When Al2NbO5 (P-1) is calculated with r²SCAN, the mass density is 4.17 g cm⁻³, the energy above the convex hull of competing phases is 75 meV per atom and the atomization energy per atom is 6.52 eV/atom.